We ran ωB97X-D3(BJ) on the protonolysis reaction NbF5(g) + CH3CH2OH(g) → Nb(CH3CH2O)F4(g) + HF(g) and found that its r(Nb–O) for the bond formed in the first product is 1.82 angstrom, its Mayer bond order of the new Nb-O bond in the first product is 1.11, its partial atomic charge (Hirshfeld) on Nb in product 1 is 1.09 e, its r(H–F) for the bond formed in the second product is 0.93 angstrom and its Mayer's bond order for the new hydrogen-fluorine bond in the second-listed product is 0.97.